compound; case; method; remark; thermochemical threshold Eth(0 K) [eV]
the gas-phase dissociative ionization e⁻ + Te(tBu)Cl → TeCl⁺ + tBu + 2 e⁻; -; CCSD(T)//ωB97X-D3(BJ); not checked against measurements; 10.98
gas-phase dissociative electron attachment e⁻ + S(OiPr)2 → S(OiPr) + OiPr⁻; -; r2SCAN-D4//ωB97X-D3(BJ); not checked against measurements; 0.89
gas-phase dissociative ionization e⁻ + Cr(CO)5(CNMe) → Cr(CO)4(CNMe)⁺ + CO + 2 e⁻; CNMe: methyl isocyanide; B2GP-PLYP-D3(BJ)//ωB97X-D3(BJ); "this method's mean absolute error is over its lab check's limit; the double hybrid and the other functionals disagree; a ground state's spin is unsure; spin-contaminated"; 10.43
the gas-phase dissociative electron attachment e⁻ + TaCl4(hfac) → TaCl4⁻ + hfac; hfac: hexafluoroacetylacetonato; ωB97M-V//ωB97X-D3(BJ); "not checked against measurements; a ground state's spin is unsure"; 2.20
gas-phase ion-pair formation e⁻ + SbH(NEtMe)2 → Sb(NEtMe)2⁺ + H⁻ + e⁻; -; PBE0-D3(BJ)//ωB97X-D3(BJ); not checked against measurements; 7.90
gas-phase ion-pair formation e⁻ + GeH3(NEt2) → GeH3⁻ + NEt2⁺ (rearranged) + e⁻; -; CCSD(T)//ωB97X-D3(BJ); not checked against measurements; 6.54
gas-phase dissociative ionization e⁻ + VCl3(OtBu) → VCl2(OtBu) + Cl⁺ + 2 e⁻; -; r2SCAN-D4//ωB97X-D3(BJ); not checked against measurements; 16.57
gas-phase dissociative ionization e⁻ + CoCp(chd) → CoCp + chd⁺ + 2 e⁻; chd: 1,3-cyclohexadiene; B2GP-PLYP-D3(BJ)//ωB97X-D3(BJ); not checked against measurements; 11.52